When a Cl atom (bonded to 3 Ru of the surface) of reacted SiMe2Cl2 (split into C2H6ClSi (on O and Ru) and Cl (on Ru)) on O-precovered Ru(0001) (0.25 ML, hcp sites, 2×2) (coverage 0.99 per nm²) is calculated with PBEsol ΔSCF on r2SCAN+rVV10 geometries (remark: its lab check passed, but had no case like this; other products may be lower), the Cl 2p3/2 binding energy (referenced to the Fermi level, calibrated to one measured line) is 198.68 eV.